We ran transition-state theory on optB88-vdW//r2SCAN+rVV10 on the reaction HfCp(NMe2)3 → C11H22HfN3* + H* (by C-H scission; HfCp(NMe2)3 = (cyclopentadienyl)tris(dimethylamido)hafnium) at a full inhibitor layer of pivalic acid (bound by tBuCOOH → C5H9O2* + ½ H2; 3.8 per nm²), less one molecule per cell, on bare ruthenium(0001) (1.57 nm² cell, gas at 10 Pa) (remark: not checked against measurements; an unconfirmed saddle; assumes that the H is carried off; the inhibitors move aside, over an unknown barrier; with estimated vibrations) and found that its base-10 logarithm of the per-site net rate in s⁻¹ at 150 °C, assuming no competing reactions is -8.9, its base-10 logarithm of the per-site net rate in s⁻¹ at 250 °C, assuming no competing reactions is -8.5 and its base-10 logarithm of the per-site net rate in s⁻¹ at 350 °C, assuming no competing reactions is -8.2.
We ran transition-state theory on ωB97M-V//r2SCAN+rVV10 on the reaction O-H* + Ti(NMe2)4 → O-Ti(NMe2)3* + HNMe2 (Ti(NMe2)4 = tetrakis(dimethylamido)titanium) at a full inhibitor layer of acetic acid (bound by AcOH + OH* → C2H3O2* + H2O; 3.4 per nm²) on amorphous SiO2 with 4.1 OH per nm² (1.45 nm² cell, gas at 10 Pa) (remark: not checked against measurements; from a constrained structure, not a true saddle; one patch of a glass that a learned potential made; the slab has a lower form; with estimated vibrations) and found that its base-10 logarithm of the per-site net rate in s⁻¹ at 150 °C, assuming no competing reactions is -8.0, its base-10 logarithm of the per-site net rate in s⁻¹ at 250 °C, assuming no competing reactions is -7.5 and its base-10 logarithm of the per-site net rate in s⁻¹ at 350 °C, assuming no competing reactions is -7.1.
We ran transition-state theory on optB88-vdW//r2SCAN+rVV10 on the reaction [C5H9O2]* + MoCl5 → Cl* + [C5H9O2]MoCl4 at a full inhibitor layer of pivalic acid (bound by tBuCOOH + OH* → C5H9O2* + H2O; 3.6 per nm²), less one molecule per cell, on amorphous Al2O3 surface with an OH density of 7.2 nm⁻² (1.11 nm² cell, gas at 10 Pa) (remark: not checked against measurements; from a constrained structure, not a true saddle; one patch of a glass that a learned potential made; the slab has a lower form; with estimated vibrations) and found that its base-10 logarithm of the per-site net rate in s⁻¹ at 250 °C, assuming no competing reactions is -4.1, its base-10 logarithm of the per-site net rate in s⁻¹ at 400 °C, assuming no competing reactions is -3.7 and its base-10 logarithm of the per-site net rate in s⁻¹ at 550 °C, assuming no competing reactions is -3.5.
We ran transition-state theory on HSE06-D3(BJ)//r2SCAN+rVV10 on the reaction Ru(dmbd)(CO)3 → Ru(dmbd)(CO)2* + CO (Ru(dmbd)(CO)3 = tricarbonyl(2,3-dimethylbutadiene)ruthenium) on amorphous Si3N4 with 4.3×10¹⁴ cm⁻² NH2 and 4.3×10¹⁴ cm⁻² NH (1.16 nm² cell, gas at 10 Pa) (remark: r2SCAN+rVV10 missed its lab check on sticking probabilities; its edge-sharing tetrahedra may be unusually reactive; one patch of a glass that a learned potential made; the slab has a lower form) and found that its base-10 logarithm of the per-site net rate in s⁻¹ at 150 °C, assuming no competing reactions is -13.4, its base-10 logarithm of the per-site net rate in s⁻¹ at 250 °C, assuming no competing reactions is -10.9, its base-10 logarithm of the per-site net rate in s⁻¹ at 350 °C, assuming no competing reactions is -9.2 and its base-10 logarithm of the per-site net rate in s⁻¹ at 450 °C, assuming no competing reactions is -7.9.
We ran transition-state theory on rev-vdW-DF2//r2SCAN+rVV10 on the reaction O-H* + HfCl4 → O-HfCl3* + HCl at a full inhibitor layer of trimethoxy(propyl)silane (bound by Si(nPr)(OMe)3 + H* → SiC5H13O2* + CH4O; 2.0 per nm²) on amorphous TiO2 surface with an OH density of 4.1 nm⁻² (1.46 nm² cell, gas at 10 Pa) (remark: not checked against measurements; from a constrained structure, not a true saddle; one patch of a glass that a learned potential made; the rate leaves out the wait in a deeper state, so may be far too fast; the top may be a constrained point on the way into the layer; with estimated vibrations) and found that its base-10 logarithm of the per-site net rate in s⁻¹ at 150 °C, assuming no competing reactions is 1.2, its base-10 logarithm of the per-site net rate in s⁻¹ at 250 °C, assuming no competing reactions is 0.8 and its base-10 logarithm of the per-site net rate in s⁻¹ at 350 °C, assuming no competing reactions is 0.5.
When the reaction RuO4 → RuO3* + O* at a full inhibitor layer of 2,2,6,6-tetramethyl-3,5-heptanedione (enol) (bound by Hthd → C11H19O2* + ½ H2; 1.3 per nm²), less one molecule per cell, on bare copper(111) (1.48 nm² cell, gas at 10 Pa) is calculated with transition-state theory on optB88-vdW//r2SCAN+rVV10 (remark: not checked against measurements; the inhibitors move aside, over an unknown barrier; the product can fall back, so it assumes a further step that takes 1 s; with estimated vibrations), the base-10 logarithm of the per-site net rate in s⁻¹ at 150 °C, assuming no competing reactions is -7.3, the base-10 logarithm of the per-site net rate in s⁻¹ at 250 °C, assuming no competing reactions is -5.8 and the base-10 logarithm of the per-site net rate in s⁻¹ at 350 °C, assuming no competing reactions is -4.7.
When the reaction O-H* + HfCp2Me2 → O-Hf(C5H5)Me2* + CpH (HfCp2Me2 = bis(cyclopentadienyl)dimethylhafnium) at a full inhibitor layer of (dimethylamino)trimethylsilane (bound by SiMe3(NMe2) + H* → SiC3H9* + C2H7N; 2.5 per nm²) on amorphous HfO2 surface with an OH density of 6.7 nm⁻² (1.19 nm² cell, gas at 10 Pa) is calculated with transition-state theory on rev-vdW-DF2//r2SCAN+rVV10 (remark: not checked against measurements; from a constrained structure, not a true saddle; one patch of a glass that a learned potential made; with estimated vibrations), the base-10 logarithm of the per-site net rate in s⁻¹ at 150 °C, assuming no competing reactions is -24.6, the base-10 logarithm of the per-site net rate in s⁻¹ at 250 °C, assuming no competing reactions is -20.4 and the base-10 logarithm of the per-site net rate in s⁻¹ at 350 °C, assuming no competing reactions is -17.5.
We ran transition-state theory on r2SCAN+rVV10 on the reaction [S]* + ZrCl4 → Cl* + [S]ZrCl3* at a full inhibitor layer of butanethiol (bound by BuSH → C4H9* + S* + ½ H2; 2.7 per nm²) on bare tungsten(110) (1.48 nm² cell, gas at 10 Pa) (remark: not checked against measurements; no saddle was found; the product can fall back, so it assumes a further step that takes 1 s; the products lie above the transition state; with estimated vibrations) and found that its base-10 logarithm of the per-site net rate in s⁻¹ at 150 °C, assuming no competing reactions is -6.0, its base-10 logarithm of the per-site net rate in s⁻¹ at 250 °C, assuming no competing reactions is -7.5 and its base-10 logarithm of the per-site net rate in s⁻¹ at 350 °C, assuming no competing reactions is -8.5.
When the reaction CH3S* → CH3* + S* at a full inhibitor layer of methanethiol (bound by MeSH → CH3S* + ½ H2; 6.2 per nm²) on TiN(100) (clean surface) (1.78 nm² cell) is calculated with transition-state theory on rev-vdW-DF2//r2SCAN+rVV10 (remark: r2SCAN+rVV10 missed its lab check on layers' densities and losses; the product can fall back, so it assumes a further step that takes 1 s; the products may lie far above their lowest places), the base-10 logarithm of the per-site net rate in s⁻¹ at 150 °C, assuming no competing reactions is -13.6, the base-10 logarithm of the per-site net rate in s⁻¹ at 250 °C, assuming no competing reactions is -11.0, the base-10 logarithm of the per-site net rate in s⁻¹ at 350 °C, assuming no competing reactions is -9.3 and the base-10 logarithm of the per-site net rate in s⁻¹ at 450 °C, assuming no competing reactions is -8.0.
We ran transition-state theory on optB88-vdW//r2SCAN+rVV10 on the reaction MoO2Cl2 → MoOCl2* + O* at a full inhibitor layer of HCOOH (bound by HCOOH → CHO2* + ½ H2; 7.2 per nm²) on bare Mo(110) (1.54 nm² cell, gas at 10 Pa) (remark: not checked against measurements; from a constrained structure, not a true saddle; the adsorbed precursor is ionized, so this holds only at about one per cell; the product can fall back, so it assumes a further step that takes 1 s; with estimated vibrations) and found that its base-10 logarithm of the per-site net rate in s⁻¹ at 250 °C, assuming no competing reactions is -9.6, its base-10 logarithm of the per-site net rate in s⁻¹ at 400 °C, assuming no competing reactions is -10.6 and its base-10 logarithm of the per-site net rate in s⁻¹ at 550 °C, assuming no competing reactions is -11.3.